Calculated properties

| Compound | Case | Method | Remark | Smallest-magnitude principal value of the ³¹P hyperfine tensor [MHz] | ³¹P A-tensor principal component of second-largest magnitude [MHz] | ³¹P HFC Azz (principal value of largest magnitude) [MHz] |
|---|---|---|---|---|---|---|
| 3C-gallium phosphide | Cr substitutional on Ga, charge -2, spin 5/2, about Td symmetry, nucleus: P with 4 Ga at 2.35 to 2.37 Å, 5.97 Å from the atom with the most spin, mean of 12 alike | hybrid DFT (HSE06) | the isotropic part lacks core polarization | 9.47 | 9.58 | 11.5 |